RuOsTe₂Se₂ (C2, no. 5) | TPSS (remark: doubtful: it includes the strain energy of another functional's geometry) | ΔE_mix vs. P2/m OsTeSe and P2/m RuTeSe: -0.771 meV per atom